Calculated properties

K2Au3 (1 0 0) in #71, 4.8 Å film by r2SCAN (remark: doubtful) → density of states within about 0.2 eV of the Fermi level 0.229 states/eV per atom
RhCo in P-6m2, (11-20) surface, 7.9 Å film by PBEsol (remark: doubtful) → density of states within about 0.2 eV of the Fermi level 1.403 states/eV per atom
B27-TiB by r2SCAN → density of states within about 0.2 eV of the Fermi level 0.450 states/eV per atom
Ni2GaAl2 in #156 by PBE → density of states within about 0.2 eV of the Fermi level 0.265 states/eV per atom